DFT results

With r2SCAN+SOC, we obtain for MoNbTaP₃ in No. 146 a formation energy of -0.93 eV/atom.